Simulation summary

[PET-OMat-S (machine-learned potential)] monoclinic K2NaN9 (C2/m): formation energy = -0.23 eV per atom
[LDA] AuCuIn2Te4 (I-42m): formation energy = -0.19 eV per atom
[r²SCAN+rVV10] tetragonal RhCo2Al3 (P4/mmm): magnetic moment = 0.09 μB per atom
[HSEsol] tetragonal TaVMoRu (P4mm): density of states within about 0.2 eV of the Fermi level = 0.246 states/eV per atom, mean Fermi velocity = 4.782 10⁵ m/s
[MACE-MPA-0 (machine-learned potential)] CsSbTeO6 (P312): volume = 19.0 Å³ per atom
[SOGGA11] rutile germanium(IV) oxide (P4_2/mnm), strained +4.5% in shear between [001] and [110]: energy relative to the unstrained cell = 8.663 meV/atom, shear stress = 6.447 GPa
[LDA] hexagonal Rb2Ag2SeTe (P-6m2), (10-10) in-plane biaxial strain of -3%, no out-of-plane cell relaxation: calculated band gap = 0.00 eV
[HSE06] trigonal Cd2Hg3Zn3S8 (P3m1): calculated band gap = 1.29 eV
[PBEsol] orthorhombic HfGe2TiO8 (Cmm2): formation energy = -2.50 eV per atom
[HSE06+D3(BJ)] In3GaSb4Se4 (Cm): volume = 30.4 Å³ per atom
[LDA] Pb2MnO2Cl2 (I4/mmm): calculated band gap = 0.00 eV
[r2SCAN] monoclinic Ti2NbV2Fe (C2/m), -1.5% isotropic strain within the (100) plane: lowest optical phonon at the zone centre (negative if imaginary) = 127.3 cm⁻¹
[PET-MAD-S 1.6 (machine-learned potential)] CaGeF4 (Amm2): shear modulus (Hill average) = 30.91 GPa, Young's modulus (Hill average) = 80.41 GPa, Poisson's ratio (Hill average) = 0.301, longitudinal speed of sound in a polycrystal = 5.438 km/s, transverse speed of sound in a polycrystal = 2.903 km/s, elastic Debye temperature = 398.3 K
[PET-OMAD-S+D3(BJ) (machine-learned potential)] Sc3In3HfSe8 (R-3m): volume = 23.9 Å³ per atom
[PBEsol] cubic Sc6Sn2C (Fm-3m) (remark: without LO-TO splitting): highest zone-center phonon = 525 cm⁻¹
[r2SCAN] AgZn2AlSe4 (I-42m): electron effective mass = 0.14 electron masses